Calculated properties

SnGeSi2O8 (Pmmm, orthorhombic) by PBE+D3 => V/N 9.5 Å^3/atom
CuAu-ordered Ga2PAs (P-4m2), -1% biaxial strain in the (001) plane by DFT (PBEsol) => V/N 21.1 Å^3/atom